hybrid DFT (HSE06) run on CoNi₂Al₂, (001) thin film, roughly 7 angstroms thick, using the ordered phase's crystallographic axes, outermost nickel atoms replaced by copper finished: theoretical energy band gap = 0.00 eV
DFT-PBEsol run on InGa3N2As2 [Pm], Se substituting for As (next to 3 Ga and 1 In), 1 in 8 finished: electronic density of states near the Fermi level (within about 0.4 eV) = 0.095 states/eV per atom
DFT (r2SCAN) run on In₄Ga₃Sb₇ [R3], neutral antimony-site vacancy (V_{Sb}) (site 1 of 3), 28-atom supercell (remark: doubtful) finished: M_tot per cell = 0.250 μ_B, highest spin magnetic moment among all atomic sites = 0.044 μ_B
DFT-PBEsol run on Pt₂NiZn (100) surface [I4/mmm], thickness t = 7.8 Å finished: electronic density of states near the Fermi level (within about 0.2 eV) = 1.016 states/eV per atom, near-EF spin polarization = -41.11 %, highest spin magnetic moment among all atomic sites = 0.672 μ_B